Li2MnTeO6 (space group P-31c, no. 163) | r2SCAN+U, Reuss's bound at 300 K | Reuss bulk modulus at 300 K by r2SCAN+U: 70 GPa
MnV2O7 (space group P63/m, no. 176) | r2SCAN+U, Reuss's bound at 300 K | Reuss bulk modulus at 300 K by r2SCAN+U: 32 GPa
wurtzite MnO | r2SCAN+U, Reuss's bound at 300 K | Reuss bulk modulus at 300 K by r2SCAN+U: 114 GPa; vs observed: MnO (Fm-3m): bulk modulus = 146.7 GPa (300 K, isothermal)
MnO2 (space group Pbca, no. 61) | r2SCAN+U, Reuss's bound at 300 K | Reuss bulk modulus at 300 K by r2SCAN+U: 201 GPa; vs observed: MnO2 (pyrolusite, P42/mnm): bulk modulus = 260 GPa (isothermal)